Calculated properties

compound & symmetry & case & functional & result \\
\hline
RaThN2 & P6_3/mmc & temperature: 300 & PBEsol & lattice thermal conductivity in its best direction at 300 K by the Boltzmann equation in PBEsol 3.32 W/(m K); lattice thermal conductivity in its worst direction at 300 K by the Boltzmann equation in PBEsol 3.21 W/(m K); ratio of the best direction's lattice thermal conductivity to the worst's at 300 K by the Boltzmann equation in PBEsol 1.03; mean lattice thermal conductivity with one isotope of each element at 300 K by the Boltzmann equation in PBEsol 3.25 W/(m K); mean width of the phonons, as a share of their frequency, in PBEsol at 300 K 5.8 %; share of the lattice thermal conductivity that is tunnelling between modes at 300 K by the Boltzmann equation in PBEsol 9 % \\
Zn2AlTaN4 & I-4 & temperature: 300, grain: 20 & PBEsol & lattice thermal conductivity in its best direction at 300 K by the Boltzmann equation in PBEsol 46.87 W/(m K); lattice thermal conductivity in its worst direction at 300 K by the Boltzmann equation in PBEsol 43.41 W/(m K); ratio of the best direction's lattice thermal conductivity to the worst's at 300 K by the Boltzmann equation in PBEsol 1.08; mean lattice thermal conductivity with one isotope of each element at 300 K by the Boltzmann equation in PBEsol 46.29 W/(m K); mean width of the phonons, as a share of their frequency, at 300 K by the Boltzmann equation in PBEsol 1.0 %; free path beyond which half of the heat is carried at 300 K by the Boltzmann equation in PBEsol 240.6 nm \\
rutile-type ZrO2 & - & temperature: 300 & PBEsol & lattice thermal conductivity in its best direction at 300 K by the Boltzmann equation in PBEsol 21.58 W/(m K); lattice thermal conductivity in PBEsol at 300 K in the worst direction 14.70 W/(m K); ratio of the best direction's lattice thermal conductivity to the worst's at 300 K by the Boltzmann equation in PBEsol 1.47; mean lattice thermal conductivity with one isotope of each element at 300 K by the Boltzmann equation in PBEsol 17.21 W/(m K); mean width of the phonons, as a share of their frequency, at 300 K by the Boltzmann equation in PBEsol 2.2 %; free path beyond which half of the heat is carried at 300 K by the Boltzmann equation in PBEsol 29.3 nm \\
Ga2UO6 & P-31m & temperature: 300 & PBEsol & lattice thermal conductivity in its best direction at 300 K by the Boltzmann equation in PBEsol 13.39 W/(m K); lattice thermal conductivity in its worst direction at 300 K by the Boltzmann equation in PBEsol 12.09 W/(m K); ratio of the best direction's lattice thermal conductivity to the worst's at 300 K by the Boltzmann equation in PBEsol 1.11; mean lattice thermal conductivity with one isotope of each element at 300 K by the Boltzmann equation in PBEsol 12.55 W/(m K); mean width of the phonons, as a share of their frequency, at 300 K by the Boltzmann equation in PBEsol 2.1 %; free path beyond which half of the heat is carried at 300 K by the Boltzmann equation in PBEsol 55.7 nm \\
CeThO4 & P4/mmm & temperature: 300 & PBEsol & lattice thermal conductivity in its best direction at 300 K by the Boltzmann equation in PBEsol 12.48 W/(m K); lattice thermal conductivity in its worst direction at 300 K by the Boltzmann equation in PBEsol 9.97 W/(m K); ratio of the best direction's lattice thermal conductivity to the worst's at 300 K by the Boltzmann equation in PBEsol 1.25; mean lattice thermal conductivity with one isotope of each element at 300 K by the Boltzmann equation in PBEsol 11.66 W/(m K); mean width of the phonons, as a share of their frequency, at 300 K by the Boltzmann equation in PBEsol 2.1 %; share of the lattice thermal conductivity that is tunnelling between modes at 300 K by the Boltzmann equation in PBEsol 3 % \\
ThOSe & P4/nmm & temperature: 300 & PBEsol & lattice thermal conductivity in its best direction at 300 K by the Boltzmann equation in PBEsol 9.87 W/(m K); lattice thermal conductivity in PBEsol at 300 K in the worst direction 5.64 W/(m K); ratio of the lattice thermal conductivity in PBEsol at 300 K in the best direction to that in the worst 1.8; mean lattice thermal conductivity with one isotope of each element at 300 K by the Boltzmann equation in PBEsol 8.75 W/(m K); mean width of the phonons, as a share of their frequency, at 300 K by the Boltzmann equation in PBEsol 1.1 %; free path beyond which half of the heat is carried at 300 K by the Boltzmann equation in PBEsol 23.2 nm \\
CsCo2NbSe6 & C2 & temperature: 300 & PBEsol & lattice thermal conductivity in its best direction at 300 K by the Boltzmann equation in PBEsol 1.69 W/(m K); mean lattice thermal conductivity with one isotope of each element at 300 K by the Boltzmann equation in PBEsol 1.16 W/(m K); share of the heat-carrying phonons' scattering that is by four-phonon collisions at 300 K by the Boltzmann equation in PBEsol 12 %; free path beyond which half of the heat is carried at 300 K by the Boltzmann equation in PBEsol 12.3 nm \\
Sr2UN3Br & P-6m2 & temperature: 300 & PBEsol & lattice thermal conductivity in its best direction at 300 K by the Boltzmann equation in PBEsol 5.95 W/(m K); mean lattice thermal conductivity with one isotope of each element at 300 K by the Boltzmann equation in PBEsol 4.60 W/(m K); share of the heat-carrying phonons' scattering that is by four-phonon collisions at 300 K by the Boltzmann equation in PBEsol 9 %; free path beyond which half of the heat is carried at 300 K by the Boltzmann equation in PBEsol 25.9 nm \\
BaS2 & C2/c & temperature: 300 & PBEsol & lattice thermal conductivity in its best direction at 300 K by the Boltzmann equation in PBEsol 2.69 W/(m K); mean lattice thermal conductivity with one isotope of each element at 300 K by the Boltzmann equation in PBEsol 2.46 W/(m K); share of the heat-carrying phonons' scattering that is by four-phonon collisions at 300 K by the Boltzmann equation in PBEsol 12 %; free path beyond which half of the heat is carried at 300 K by the Boltzmann equation in PBEsol 18.8 nm \\
CsB3O5 & P212121 & temperature: 300 & PBEsol & lattice thermal conductivity in its best direction at 300 K by the Boltzmann equation in PBEsol 1.50 W/(m K); mean lattice thermal conductivity with one isotope of each element at 300 K by the Boltzmann equation in PBEsol 1.18 W/(m K); share of the heat-carrying phonons' scattering that is by four-phonon collisions at 300 K by the Boltzmann equation in PBEsol 17 %; free path beyond which half of the heat is carried at 300 K by the Boltzmann equation in PBEsol 2.2 nm \\
Cs2LiPS4 & C2/c & temperature: 300 & PBEsol & lattice thermal conductivity in its best direction at 300 K by the Boltzmann equation in PBEsol 0.66 W/(m K); mean lattice thermal conductivity with one isotope of each element at 300 K by the Boltzmann equation in PBEsol 0.52 W/(m K); share of the heat-carrying phonons' scattering that is by four-phonon collisions at 300 K by the Boltzmann equation in PBEsol 18 %; free path beyond which half of the heat is carried at 300 K by the Boltzmann equation in PBEsol 5.6 nm \\
ScTaO4 & C2/m & temperature: 300 & PBEsol & lattice thermal conductivity in its best direction at 300 K by the Boltzmann equation in PBEsol 13.89 W/(m K); lattice thermal conductivity in PBEsol at 300 K in the worst direction 5.97 W/(m K); ratio of the lattice thermal conductivity in PBEsol at 300 K in the best direction to that in the worst 2.3; mean lattice thermal conductivity with one isotope of each element at 300 K by the Boltzmann equation in PBEsol 9.20 W/(m K); mean width of the phonons, as a share of their frequency, at 300 K by the Boltzmann equation in PBEsol 2.0 %; share of the lattice thermal conductivity that is tunnelling between modes at 300 K by the Boltzmann equation in PBEsol 4 % \\
Th2O3Se & P4/nmm & temperature: 300 & PBEsol & lattice thermal conductivity in its best direction at 300 K by the Boltzmann equation in PBEsol 10.43 W/(m K); lattice thermal conductivity in PBEsol at 300 K in the worst direction 4.47 W/(m K); ratio of the lattice thermal conductivity in PBEsol at 300 K in the best direction to that in the worst 2.3; mean lattice thermal conductivity with one isotope of each element at 300 K by the Boltzmann equation in PBEsol 8.55 W/(m K); mean width of the phonons, as a share of their frequency, at 300 K by the Boltzmann equation in PBEsol 1.6 %; share of the lattice thermal conductivity that is tunnelling between modes at 300 K by the Boltzmann equation in PBEsol 3 % \\
GaAl4N5 & P3m1 & temperature: 300 & PBEsol & lattice thermal conductivity in its best direction at 300 K by the Boltzmann equation in PBEsol 160.56 W/(m K); lattice thermal conductivity in its worst direction at 300 K by the Boltzmann equation in PBEsol 52.15 W/(m K); ratio of the best direction's lattice thermal conductivity to the worst's at 300 K by the Boltzmann equation in PBEsol 3.08; mean lattice thermal conductivity with one isotope of each element at 300 K by the Boltzmann equation in PBEsol 128.14 W/(m K); mean width of the phonons, as a share of their frequency, at 300 K by the Boltzmann equation in PBEsol 0.2 %; free path beyond which half of the heat is carried at 300 K by the Boltzmann equation in PBEsol 132.6 nm \\
SrTh2N2F4 & I4/mmm & temperature: 300 & PBEsol & lattice thermal conductivity in its best direction at 300 K by the Boltzmann equation in PBEsol 7.92 W/(m K); lattice thermal conductivity in its worst direction at 300 K by the Boltzmann equation in PBEsol 2.41 W/(m K); ratio of the best direction's lattice thermal conductivity to the worst's at 300 K by the Boltzmann equation in PBEsol 3.29; mean lattice thermal conductivity with one isotope of each element at 300 K by the Boltzmann equation in PBEsol 6.09 W/(m K); mean width of the phonons, as a share of their frequency, at 300 K by the Boltzmann equation in PBEsol 3.1 %; share of the lattice thermal conductivity that is tunnelling between modes at 300 K by the Boltzmann equation in PBEsol 6 % \\